Computed values

With r2SCAN+U, we obtain for rhombohedral MnIn2HfO6 (R3) a mean Bader basin volume (Mn) of 10.4 Å³, a mean Bader basin volume (In) of 12.0 Å³, a mean Bader basin volume (Hf) of 10.2 Å³ and a mean Bader basin volume (O) of 13.4 Å³.